LiB13C2 in No. 74; r2SCAN, of the electrons alone, at long wavelengths; n 2.583; birefringence 0.103
neodymium titanium oxide Nd2Ti3O9 in No. 12; PBEsol, of the electrons alone, at long wavelengths; n 2.469; birefringence 0.026
scandium niobium oxide ScNb3O6 in No. 182; r2SCAN, of the electrons alone, at long wavelengths; n 3.050; birefringence 1.142
Cs2ZrSeCl4 in Cmcm; r2SCAN, of the electrons alone, at long wavelengths; n 1.813; birefringence 0.441